Simulation summary

DFT (LDA) predicts that NaLi3O4 [P-1] (P-1 order with 56% unlike pairs) (remark: doubtful: it includes the strain energy of another functional's geometry) has an energy relative to the ordered Cm structure of -38.37 meV per atom.